Calculated properties

HSE run on CaAl2O4 (P21/m), (010) surface, 7.5 Å film finished: VBM depth below vacuum = 6.36 eV